## α-Al₂O₃(0001) hydroxylated to 15.3 bridging OH/nm², reaction O-H* + TiBr4 → O-TiBr3* + HBr (first ligand exchange), A_cell = 1.37 nm²
transition-state theory on RPBE//r2SCAN+rVV10 results
remark: r2SCAN+rVV10 missed its lab check on barriers; this method's largest rise lies between other states
log10 of the pseudo-first-order rate constant (s⁻¹) for reaction of a free site with the gas at 1 Torr and 300 °C: -8.7
log10 of the pseudo-first-order rate constant (s⁻¹) for reaction of a free site with the gas at 1 Torr and 400 °C: -7.3

## HBr/Cu₂O(111) (7.3 molecules nm⁻² adsorbed on the clean surface), 1.24 nm² slab cell
RPBE//r2SCAN+rVV10 results
remark: a rebuilt layer, which a real surface needn't reach
vacuum-level shift ΔE_vac from the unmodified surface, with the slab-interior potential as reference: 0.20 eV

## adsorbate-free Re(0001), C atom (in C2H6N; bonded to 3 H and N; one of 2 alike) of the adsorbed product of the step SiMe3(NMe2) → SiMe3* + NMe2*, coverage = 0.95/nm2
RPBE ΔSCF on r2SCAN+rVV10 geometries results
remark: its lab check passed, but had no case like this; the product may have lower forms
C 1s BE (vs. E_F, one-point calibration to experiment): 285.25 eV

## 4H-silicon carbide (P6₃mc), scandium–beryllium complex (Sc_Si–Be_Si), 4H polytype, charge 0, spin 1/2, on the quasi-cubic site of Si and the quasi-cubic site of Si, about C1 symmetry, nucleus: C with 4 Si at 1.87 to 1.89 Å, 3.62 Å from the atom with the most spin
HSE06 results
¹³C Fermi contact term a: 10.0 MHz
anisotropic ¹³C HFC A_aniso (A∥ = A_iso + 2A_aniso): 2.93 MHz
spin density integrated over the atom's Voronoi cell: 0.027 electrons
spin-up minus spin-down s occupation in the atom's PAW sphere: 0.002 electrons
net p-electron spin within the atom's projector augmented-wave sphere: 0.015 electrons

## SiH₂I adsorbed on the Si-terminated Mo₃Si(110) surface pre-covered by 14.8 F nm⁻², slab cell with a surface area of 1.35 nm²
r2SCAN+rVV10//rev-vdW-DF2 results
remark: the same calculation in rev-vdW-DF2 missed its lab check on clean surfaces; the surface itself rearranges; the layer rearranges into a lower form than its reference; the layer has a lower arrangement that the search missed; may include a further rebuilding of the surface
formation energy relative to SiH₄(g), HI(g) and H₂(g): -0.78 eV

## substitutional Li on the Ru site in amorphous Ru₅₀Ti₅₀, mean value over the sites sampled
RPBE on r2SCAN geometries results
remark: not checked against measurements; a learned potential made the glass; sites were chosen for an easy hop of the host's atom
solute–vacancy binding energy for an adjacent Ru vacancy (positive = attraction): -0.28 eV

## reaction Ir(C2H4)2(Cp)* + H* → Ir(C2H4)2* + CpH* on Ir(211)
harmonic transition-state theory on optB88-vdW//rev-vdW-DF2 results
remark: the same calculation in rev-vdW-DF2 missed its lab check on barriers; an adsorbate's ring lies on the surface, and has nearly left its metal; a lower path, on which other bonds change too, may exist; the path's real top is probably higher; only an estimate, as no saddle converged
200 °C forward rate constant per site at unit coverages, log10(k/s⁻¹): -6.2
300 °C forward rate constant per site at unit coverages, log10(k/s⁻¹): -2.8
400 °C forward rate constant per site at unit coverages, log10(k/s⁻¹): -0.4

## reaction ZrCpCl3* + Si* → ZrCpCl2* + SiCl* on Si-terminated ZrSi2(021) (axes c < a < b)
rev-vdW-DF2 results
remark: this method puts whole depositions too far uphill
ΔE of reaction with adsorbates at infinite separation: -0.65 eV

## calcium monosilicide (Cmcm), Ca randomly substituted for Si, 12% of Si sites, equivalent to 6.2 per 100 total lattice sites
PBEsol results
remark: many defects may have changed form on relaxing
r.m.s. atomic displacement √⟨u²⟩ relative to the lattice sites: 0.33 angstrom
ε_max, largest principal strain against the volume-matched perfect crystal, in any cell, ±2 pp: 2.9 %

## NiAl (Pm-3m), H-O pair (interstitial H and O off-centre on a vacant Ni site), CsCl type structure, 108-site supercell, 2.47 Å apart, sharing 2 host neighbours, H beside 2 Ni and 2 Al, O beside 4 Al and 1 Ni
r²SCAN results
remark: not checked against measurements; the lone H has another site of nearly the same energy; may include binding to the vacancy beside O
binding energy E_b (positive values indicate an attractive interaction): 0.116 eV

## 4H-SiC (P63mc) with Te on 1.56% of the C sites (7.6×10²⁰ cm⁻³), periodic array of neutral dopants, site beside 4 Si (hexagonal), at the undoped r2SCAN lattice, site symmetry m, no spin-orbit coupling
LAK on r2SCAN geometries results
remark: not checked against measurements
calculated forbidden energy gap of the dopant-free host: 3.008 eV

## In-Ga-O in the amorphous phase (In:Ga at. ratio 1:2), O atom (neighbours Ga at 2.11 Å (which has 5 O), In at 2.18 Å (6 O), In at 2.18 Å (6 O), In at 2.31 Å (5 O)), undefected host, quenched structure no. 2, broadening width 1 eV, energies corrected to reproduce the experimental peak in ZnO
r2SCAN with half a core hole results
remark: not checked against measurements; a learned potential made the glass
O K-edge absorption intensity at the top of peak 1 of 3 (as a cross section): 0.92 Mb
X-ray absorption cross-section σ at the 2nd of 3 O K-edge peaks: 0.94 Mb
σ_abs at the 3rd of 3 O K-edge peaks: 1.01 Mb

## A-type lanthana, strontium–nitrogen complex (Sr_La–N_O), charge +3, spin 1/2, on the O site with 4 La at a mean 2.39 Å, about C1 symmetry, nucleus: N with 2 O at 1.35 Å, 1 Sr at 2.66 Å and 3 La at 2.68 to 3.29 Å, part of the defect and with the most spin
PBEsol on HSE06 geometries results
¹⁴N isotropic hyperfine coupling constant: 20.2 MHz
dipolar hyperfine coupling T of ¹⁴N (A∥ = A_iso + 2T): 30.5 MHz
C_Q(¹⁴N): 4.68 MHz
spin density integrated over the atom's Voronoi cell: 0.520 electrons

## Ga-Zn-O in the amorphous phase (Ga:Zn at. ratio 1:5), H atom (neighbours Zn at 1.70 Å (which has 2 O), Zn at 2.04 Å (3 O), Zn at 2.05 Å (5 O); nearest O at 2.50 and 2.55 Å) at an O vacancy with one H 2.4 Å away (charge -1; as H on metal; the missing O was bonded to 4 Zn; the metals nearest to the vacant site are Zn at 1.6 Å, Zn at 1.6 Å, Zn at 1.8 Å, Zn at 2.3 Å and Zn at 3.2 Å)
LAK on r2SCAN geometries results
remark: such values missed their lab check, which had only other elements; a learned potential made the glass; the structure isn't a minimum in HSE06; it may ionize in a larger cell; metals trap two of the electrons, and in HSE06 such forms are almost never as stable as charge +1
nuclear quadrupole coupling constant C_Q of ²H: 0.045 MHz
asymmetry parameter of the nuclear quadrupole interaction: 0.20

## CH₂CCHCCH on η2-CuAl(001), Al/Cu termination, axes chosen so that b < c < a
detailed balance with unit sticking on optB88-vdW//rev-vdW-DF2 results
remark: the same calculation in rev-vdW-DF2 missed its lab check on binding energies
log10 of the desorption rate constant in s⁻¹ at 200 °C: -14.3
log10 of the desorption rate constant in s⁻¹ at 300 °C: -8.4
log10 of the desorption rate constant in s⁻¹ at 400 °C: -4.2

## amorphous InGaZnO₄ with 6.9 OH groups/nm², adsorbed product of the step O-SnMe(NMe2)2* + H2O → O-SnMe(NMe2)(OH)* + HNMe2 (earlier: SnMe(NMe2)3 binds at O-H and loses NMe2 as HNMe2), coverage = 0.86/nm2
r2SCAN on r2SCAN+rVV10 geometries results
remark: one small patch, and a learned potential made the glass; the surface is metastable, as it has a lower form; the product may have lower forms
vacuum-level shift upon adsorption (vs. the adsorbate-free surface): -0.61 eV